Simulation summary

| formula | symmetry | system | functional | density of states within about 0.4 eV of the Fermi level [states/eV per atom] |
|---|---|---|---|---|
| Au₂CuAlTe₄ | Aem2 | - | r2SCAN | 0.521 |
| Co₃CuSe₄S₄ | C2/m | [010], [100] shear strain component = +4.5% | EV93 | 0.593 |
| Sn₃Pb₃C₄Ge₂ | Pmm2 | - | TASK | 0.118 |
| AgCu₂GaS₄ | Pmn2₁ | uniaxial strain ε = -3% along [001] | r²SCAN-L | 0.710 |